DFT results

Formula  Symmetry  System  Functional  Remark  Result  expt.
ZrO$_2$  C2/m, #12  (100) surface plane, 6.3 Å film  r2SCAN  -  surface energy 0.7 J/m²  ZrO2 (monoclinic, P21/c): mean surface energy = 1.9 J/m² (surface enthalpy, derived from experimental data)
ordered ZrSSe$_{0.5}$Te$_{0.5}$  P3m1, #156  neutral selenium-on-tellurium antisite ($\mathrm{Se_{Te}}$), 24-atom cell, from the pure elements  PBE+D3(BJ)  -  defect formation energy -0.7 eV  -
Ta$_5$Zr$_2$C$_7$  C2/m, #12  neutral zirconium-on-tantalum antisite ($\mathrm{Zr_{Ta}}$) (site 3 of 3), 28-atom cell, from the pure elements  r2SCAN  -  defect formation energy -0.6 eV  -
ordered Zn$_{0.75}$Cd$_{0.25}$Cl$_{1.5}$Br$_{0.5}$  P3m1, #156  -  PBE+D3(BJ)  -  density 4.065 g cm⁻³; mean nearest-neighbor separation 2.548 angstrom; unit-cell edge length a 3.673 angstrom; c lattice constant 23.82 angstrom; mean nearest-neighbour (NN) distance of cadmium for a coordination number of 6 2.621 angstrom; mean nearest-neighbour (NN) distance of zinc for a coordination number of 6 2.536 angstrom  -
ordered W$_{0.75}$Mo$_{0.25}$S$_2$  Pmm2, #25  neutral tungsten vacancy ($\mathrm{V_{W}}$) (site 2 of 3), 24-atom cell  GFN1-xTB (tight binding)  doubtful: it relaxed to a cell whose proportions differ from the given one's by over 8%  calculated occupied-unoccupied gap 0.033 eV  -
ordered Hf$_{0.5}$Ti$_{0.5}$Si$_2$  F222, #22  (110) surface plane, 8.5 Å film  PBEsol  -  average DOS within approximately ±0.2 eV of the Fermi level 0.593 states/eV per atom  -
ZrHf$_2$S$_4$Te$_2$  C2/m, #12  -  PET-OMAD-S+D3(BJ) (machine-learned potential)  -  arithmetic mean of the Voigt and Reuss shear moduli 28.71 GPa; Young's modulus (Voigt–Reuss–Hill average) 69.44 GPa; highest phonon frequency at q = 0 for the cell used in the calculation 312.1 cm⁻¹; ν$_{VRH}$ 0.209; aggregate compressional wave velocity V$_P$ 3.428 km s⁻¹; polycrystalline transverse sound velocity 2.078 km s⁻¹  -
Li2In5Ag  I4/mmm  -  optB88-vdW  doubtful: it includes the strain energy of another functional's geometry  mixing enthalpy with respect to Pm$\bar{3}$m LiAg$_3$ and Pm$\bar{3}$m LiIn$_3$ 13.91 meV per atom  -
Pt$_3$Se$_4$Te$_2$  P3m1, #156  sheet, 1 layer  PBE+D3(BJ)  doubtful  work function φ 5.1 eV  -
PbTe  P6$_3$/mmc, #194  (010) surface plane, 3.9 Å film  r2SCAN  -  work function φ 4.5 eV  PbTe (cubic, Fm-3m): work function = 5 eV (298 K)
ordered Ba$_2$Hg$_{0.5}$Cd$_{0.5}$Sn  R$\bar{3}$m, #166  -  PBE  -  unit-cell edge length a 6.000 angstrom; c lattice constant 29.41 angstrom; density 5.975 g cm⁻³; mean nearest-neighbor separation 3.665 angstrom; minimum nearest-neighbour distance 3.658 angstrom  -
ordered ZnSe$_{0.5}$Te$_{0.25}$S$_{0.25}$  I$\bar{4}$2m, #121  (100) surface plane, 14.2 Å film  r2SCAN+rVV10  -  CBM depth below vacuum 3.8 eV  -
fluorite-type PtSn2  Fm-3m  (111) surface, 14.9 Å film  AM05  -  work function φ 4.1 eV  -
Ca$_2$SrPBi  -  (110) film, about 9 Å thick (on the ordered crystal's own axes), with As for the outermost Bi  PBE  -  mean nearest-neighbor separation 2.893 angstrom; thickness d from the bottommost to the topmost atom 6.179 angstrom; distance from a substituted site to the nearest host atom in the film 3.157 angstrom  -
GaN  -  (10-10) film, about 8 Å thick, with B for the outermost Ga  LDA  -  ionisation energy 6.4 eV  -
3R-NbS$_2$  R3m, #160  sheet, 1 layer  LDA  -  work function φ 6.3 eV  -
B$_2$NP  R3m, #160  neutral nitrogen vacancy ($\mathrm{V_{N}}$), 28-atom cell  PBEsol  -  mean outward relaxation of the nearest neighbours around the defect -0.379 angstrom; maximum host-atom displacement 1.678 angstrom  -
Ga$_2$AlAs$_3$  I$\bar{4}$m2, #119  -  PBE+D3  -  atomic volume 23 Å³ per atom  -
Th$_2$SbN$_2$  I4/mmm, #139  under -2% of biaxial strain in the (001) plane  r2SCAN+SOC  -  average DOS within approximately ±0.4 eV of the Fermi level 0.215 states/eV per atom  -
ordered GaSe$_{0.75}$S$_{0.25}$  P3m1, #156  -  PBE+D3(BJ)  -  calculated widest DOS gap near the Fermi level E$_F$ 0.895 eV; calculated occupied-unoccupied gap 0.895 eV  -
Zr$_2$HfN$_3$  P$\bar{3}$m1, #164  (10$\bar{1}$0) surface plane, 8.4 Å film  vdW-DF2  doubtful: it includes the strain energy of another functional's geometry  surface energy 2.2 J/m²  -
SnSeS  P1, #1  sheet, 2 layers  revPBE+D3(BJ)  -  calculated minimum direct band gap 1.111 eV  -
ZrSiS  P4/nmm, #129  (100) surface plane, 10.5 Å film  LAK  -  work function φ 4.5 eV  -
gamma-HMnO$_2$  P2$_1$/c, #14  manganese-site zinc ($\mathrm{Zn_{Mn}}$), 25% Zn  mBJ  not the ground state  total magnetization of the cell 9.001 Bohr magnetons; largest atomic spin magnetic moment 3.588 Bohr magnetons  -